## atomic Br adsorbed on Si(100)-(2×1), with one H on each dimer atom, coverage 0.85 per nm²
r²SCAN+rVV10 results
remark: a bond of the surface opens
shortest Br-Si bond length between adsorbate and surface: 2.24 Å